Formula  Case  Method  Remark  Mean E_ads per H vs. ½ H₂(g), negative = exothermic [eV]
layer of H atoms adsorbed on the Ru(101̄1) surface  10.6 hydrogen atoms per square nanometer  BEEF-vdW on rescaled rev-vdW-DF2 geometries  the same calculation in rev-vdW-DF2 missed its lab check on pure metals  -0.40